{"compound": "amorphous SiO₂ surface with a Si-CH₃ density of 4.1 nm⁻²", "system": "HfCl4 adsorbed, 1.45 nm² cell", "method": "rev-vdW-DF2//r2SCAN+rVV10", "remark": "not checked against measurements; one patch of a glass that a learned potential made; the slab may have a lower form", "non-dissociative adsorption energy (negative if bound) [eV]": -0.76}
{"compound": "clean molybdenum (110) surface", "system": "tricarbonyl(cycloheptatriene)molybdenum adsorbed on a full inhibitor layer of acetylacetone (enol) (bound by Hacac → C5H7O2* + ½ H2; 3.3 per nm²), less one molecule per cell,, 1.54 nm² cell", "method": "r2SCAN+rVV10", "remark": "not checked against measurements", "non-dissociative adsorption energy (negative if bound) [eV]": -1.63}
{"compound": "a-Si₃N₄ slab terminated by NH₂ (4.3 nm⁻²) and NH (4.3 nm⁻²)", "system": "Hf(NO3)4 adsorbed on a full inhibitor layer of acetylacetone (enol) (bound by Hacac + NH2* → C5H7O2* + NH3; 3.4 per nm²), 1.16 nm² cell", "method": "HSE06-D3(BJ)//r2SCAN+rVV10", "remark": "not checked against measurements; one patch of a glass that a learned potential made; the slab has a lower form", "non-dissociative adsorption energy (negative if bound) [eV]": -1.50}
{"compound": "amorphous TiO₂ film surface with an areal OH density of 4.1/nm²", "system": "tricarbonyl(1,3-cyclohexadiene)ruthenium adsorbed, 1.46 nm² cell", "method": "optB88-vdW//r2SCAN+rVV10", "remark": "not checked against measurements; one patch of a glass that a learned potential made", "non-dissociative adsorption energy (negative if bound) [eV]": -1.12}
{"compound": "amorphous Al₂O₃ film surface with an areal OH density of 7.2/nm²", "system": "trimethylamine adsorbed, 1.11 nm² cell", "method": "rev-vdW-DF2//r2SCAN+rVV10", "remark": "not checked against measurements; one patch of a glass that a learned potential made; the slab has a lower form", "non-dissociative adsorption energy (negative if bound) [eV]": -1.30}
{"compound": "clean tungsten (110) surface", "system": "isopropoxodimethylaluminium adsorbed on a full inhibitor layer of (dimethylamino)trimethylsilane (bound by SiMe3(NMe2) → SiC5H14N* + ½ H2; 2.0 per nm²), 1.48 nm² cell", "method": "rev-vdW-DF2//r2SCAN+rVV10", "remark": "not checked against measurements", "non-dissociative adsorption energy (negative if bound) [eV]": -0.48}
{"compound": "amorphous HfO₂ film surface with an areal OH density of 6.7/nm²", "system": "tetrakis(dimethylamido)hafnium adsorbed on a full inhibitor layer of 3-hexyne (bound by hexyne + H* → C6H11*; 2.5 per nm²), 1.19 nm² cell", "method": "r2SCAN+rVV10", "remark": "not checked against measurements; one patch of a glass that a learned potential made", "non-dissociative adsorption energy (negative if bound) [eV]": -0.77}
{"compound": "H-passivated Si(100)-2×1 with each dimer atom bonded to one H", "system": "(1-ethyl-1,4-cyclohexadiene)(ethylbenzene)ruthenium adsorbed, 1.18 nm² cell", "method": "r2SCAN+rVV10", "remark": "not checked against measurements", "non-dissociative adsorption energy (negative if bound) [eV]": -0.64}
{"compound": "bare TiN(100) surface", "system": "trimethylgallium adsorbed, 1.16 nm² cell", "method": "rev-vdW-DF2//r2SCAN+rVV10", "remark": "not checked against measurements", "non-dissociative adsorption energy (negative if bound) [eV]": -1.22}
{"compound": "amorphous Ta2O5 with 4.7 OH per nm²", "system": "bis(ethylcyclopentadienyl)ruthenium adsorbed on a full inhibitor layer of aniline (bound by aniline + OH* → C6H6N* + H2O; 3.9 per nm²), 1.27 nm² cell", "method": "rev-vdW-DF2//r2SCAN+rVV10", "remark": "not checked against measurements; one patch of a glass that a learned potential made; the slab has a lower form", "non-dissociative adsorption energy (negative if bound) [eV]": -0.65}
{"compound": "bare Ru(0001)", "system": "tetrakis(tert-butoxo)hafnium adsorbed on a full inhibitor layer of pyridine (bound by pyridine → pyridine*; 2.5 per nm²), 1.57 nm² cell", "method": "rev-vdW-DF2//r2SCAN+rVV10", "remark": "not checked against measurements", "non-dissociative adsorption energy (negative if bound) [eV]": -0.97}
{"compound": "Cu₂O(100) with 5.6 bridging OH/nm² (model of native copper oxide)", "system": "tetrakis(dimethylamido)hafnium adsorbed on a full inhibitor layer of bis(dimethylamino)dimethylsilane (bound by SiMe2(NMe2)2 + H* → SiC4H12N* + C2H7N; 1.4 per nm²), less one molecule per cell,, 1.43 nm² cell", "method": "r2SCAN+rVV10", "remark": "not checked against measurements", "non-dissociative adsorption energy (negative if bound) [eV]": -1.55}